According to r²SCAN, rhombohedral NaGeB₃ (R3̄m, #166) has a magnetization M of 0.00 μB/atom.